Crystal, Space group, Theory, Result
NiNpS5Sr2, "Cmc21, no. 36", DFT-r2SCAN, largest local spin moment inside an integration sphere 2.92 μ_B; min E(other magnetic orders) − min E(altermagnetic orders) -23 meV per magnetic atom
Cr3NSn, "P-4m2, no. 115", DFT-r2SCAN, largest local spin moment inside an integration sphere 2.69 μ_B
Ca2K3Te6U, "C2/m, no. 12", r2SCAN+rVV10, largest local spin moment inside an integration sphere 1.70 μ_B
F6NiTe, "R-3, no. 148", r2SCAN+U, largest local spin moment inside an integration sphere 1.75 μ_B
MoO7P2, "P21/c, no. 14", r2SCAN+U, largest local spin moment inside an integration sphere 1.12 μ_B; min E(other magnetic orders) − min E(altermagnetic orders) -2.8 meV per magnetic atom
Co3Ir3Mo2, "Pm, no. 6", DFT-r2SCAN, largest local spin moment inside an integration sphere 1.57 μ_B
C3Cr2S3V4, "C2/c, no. 15", DFT-r2SCAN, largest local spin moment inside an integration sphere 2.08 μ_B; min E(other magnetic orders) − min E(altermagnetic orders) -78 meV per magnetic atom
AuCu2MnPd2, "Pmc21, no. 26", DFT-r2SCAN, largest local spin moment inside an integration sphere 4.11 μ_B; min E(other magnetic orders) − min E(altermagnetic orders) -25 meV per magnetic atom
RbBa2Ni2F11, I4/mmm, r2SCAN+U, largest local spin moment inside an integration sphere 0.90 μ_B
ThFe2SiC, Cmcm, DFT-r2SCAN, largest local spin moment inside an integration sphere 2.26 μ_B; min E(other magnetic orders) − min E(altermagnetic orders) -168 meV per magnetic atom
LaHfGa, P4/nmm, DFT-r2SCAN, largest local spin moment inside an integration sphere 0.18 μ_B
BiEu4I5, "C2/m, no. 12", r2SCAN+rVV10, largest local spin moment inside an integration sphere 6.94 μ_B
InLa3NiS7, "P63, no. 173", DFT-r2SCAN, largest local spin moment inside an integration sphere 1.41 μ_B; mean spin splitting ⟨ΔEs⟩ of the filled bands (topmost 1 eV) 0.015 eV; average spin splitting in the lowest 1 eV of unoccupied states 0.006 eV; min E(other magnetic orders) − min E(altermagnetic orders) 0.0 meV per magnetic atom
Cl2CuH6N2, "Cmcm, no. 63", r2SCAN+U+rVV10, largest local spin moment inside an integration sphere 0.64 μ_B
VMn2As4, C2/m, DFT-r2SCAN, largest local spin moment inside an integration sphere 3.11 μ_B
Fe2Li3O6, "C2/m, no. 12", r2SCAN+U, largest local spin moment inside an integration sphere 3.06 μ_B
Br2S2V, "P-1, no. 2", r2SCAN+rVV10, largest local spin moment inside an integration sphere 1.07 μ_B
F4FeSn, "P-1, no. 2", r2SCAN+U, largest local spin moment inside an integration sphere 3.45 μ_B
B4Pu, "P4/mbm, no. 127", DFT-r2SCAN, largest local spin moment inside an integration sphere 4.50 μ_B; min E(other magnetic orders) − min E(altermagnetic orders) -147 meV per magnetic atom
CsO4RbRe, "I-4, no. 82", r2SCAN+rVV10, largest local spin moment inside an integration sphere 0.27 μ_B
CoCsK2O2, "I4/mmm, no. 139", DFT-r2SCAN, largest local spin moment inside an integration sphere 1.68 μ_B
CuF6Sn, "P-1, no. 2", DFT-r2SCAN, largest local spin moment inside an integration sphere 0.80 μ_B
NiV3Zr2, "R-3m, no. 166", DFT-r2SCAN, largest local spin moment inside an integration sphere 0.63 μ_B
CrCuSe4, "P21/c, no. 14", DFT-r2SCAN, largest local spin moment inside an integration sphere 2.86 μ_B; min E(other magnetic orders) − min E(altermagnetic orders) -99 meV per magnetic atom
SrZnNi2F8, Cmmm, r2SCAN+U, largest local spin moment inside an integration sphere 1.75 μ_B
FrI6U, "C2, no. 5", r2SCAN+U, largest local spin moment inside an integration sphere 1.55 μ_B
Cr2O6Pd, "Pnnm, no. 58", r2SCAN+U, largest local spin moment inside an integration sphere 1.75 μ_B; min E(other magnetic orders) − min E(altermagnetic orders) -50 meV per magnetic atom
Fe5P4Ti3, "Pm, no. 6", DFT-r2SCAN, largest local spin moment inside an integration sphere 2.75 μ_B
NiO10U3, "P-1, no. 2", r2SCAN+U, largest local spin moment inside an integration sphere 1.69 μ_B
CoLa2Y3, "P-1, no. 2", DFT-r2SCAN, largest local spin moment inside an integration sphere 0.93 μ_B
Cu2MnS4Ti, "I-42m, no. 121", DFT-r2SCAN, largest local spin moment inside an integration sphere 4.12 μ_B
Sc2Hf3Co2, C2/m, DFT-r2SCAN, largest local spin moment inside an integration sphere 0.97 μ_B